Calculated properties

We ran AM05 on V2CSb [P63/mmc] and found that its electronic density of states near the Fermi level (within about 0.2 eV) is 1.016 states/eV per atom.
We ran DFT (r2SCAN) on Mo₆NbTaTi [P312] ((0001) biaxial strain, ε = -1.5%) and found that its electronic density of states near the Fermi level (within about 0.2 eV) is 0.609 states/eV per atom, its strain energy E_s is 6.764 meV atom⁻¹ and its mean in-plane normal stress in the tension-positive convention is -4.349 GPa.
When Hg₂Sb₂Zn [P3m1] ((0001) biaxial strain, ε = -0.5%) is calculated with LAK, the electronic density of states near the Fermi level (within about 0.2 eV) is 0.404 states/eV per atom.
When Ge₃SSe₄Te [P3m1] is calculated with vdW-DF-C09, the electronic density of states near the Fermi level (within about 0.2 eV) is 0.336 states/eV per atom.
When GeNi₂Pd₂Ta [P4mm] is calculated with DFT (r2SCAN), the electronic density of states near the Fermi level (within about 0.2 eV) is 0.371 states/eV per atom.
We ran MS-PBEl on PtCo2PdNi4 [Pmmm] (remark: doubtful: the cells may be in different spin or electronic states, so their differences needn't come from the stated change) and found that its electronic density of states near the Fermi level (within about 0.2 eV) is 0.853 states/eV per atom, its electron spin polarization in an energy window around E_F is -66.22 % and its largest single-site spin moment (m_max) is 2.058 μB.
We ran r²SCAN+D3(BJ) on AuCu [Pm-3m] ((001) biaxial strain, ε = -1.2%) and found that its electronic density of states near the Fermi level (within about 0.2 eV) is 0.292 states/eV per atom and its ⟨v_F⟩ is 11.13 10⁵ m/s.
When CoPdSn₆ [R-3] is calculated with rev-vdW-DF2, the electronic density of states near the Fermi level (within about 0.2 eV) is 0.617 states/eV per atom.
We ran DFT-PBEsol on BaNiPb₃ [I4mm] and found that its electronic density of states near the Fermi level (within about 0.2 eV) is 0.388 states/eV per atom.
When TiRu2Pt [P4/mmm] is calculated with DFT (LDA), the electronic density of states near the Fermi level (within about 0.2 eV) is 1.024 states/eV per atom and the ⟨v_F⟩ is 4.113 10⁵ m/s.
We ran DFT-PBEsol on Er₂SbSe [R-3m] and found that its electronic density of states near the Fermi level (within about 0.2 eV) is 3.864 states/eV per atom, its ⟨v_F⟩ is 0.403 10⁵ m/s, its electron spin polarization in an energy window around E_F is -96.78 % and its largest single-site spin moment (m_max) is 2.495 μB.
We ran DFT (LDA) on N₅Ti₄ [I4/m] ([110], [001] shear strain component = +5.4%) and found that its electronic density of states near the Fermi level (within about 0.2 eV) is 0.239 states/eV per atom.
We ran BEEF-vdW on Al₂C₂NbZr₃ [P3m1] ((0001)-plane biaxial strain: +2%, cell clamped out of plane) and found that its electronic density of states near the Fermi level (within about 0.2 eV) is 0.394 states/eV per atom, its strain energy E_s is 12.77 meV atom⁻¹ and its mean in-plane normal stress in the tension-positive convention is 5.938 GPa.
We ran SOGGA on Nb3Au2 [I4/mmm] and found that its electronic density of states near the Fermi level (within about 0.2 eV) is 0.677 states/eV per atom.
We ran DFT-PBEsol on KVS2 [R3m] and found that its electronic density of states near the Fermi level (within about 0.2 eV) is 1.050 states/eV per atom, its ⟨v_F⟩ is 0.793 10⁵ m/s, its electron spin polarization in an energy window around E_F is 99.96 % and its largest single-site spin moment (m_max) is 1.851 μB.
We ran optB88-vdW on Ca₂P₃Pd₂Pt₂ [I-4m2] and found that its electronic density of states near the Fermi level (within about 0.2 eV) is 0.427 states/eV per atom.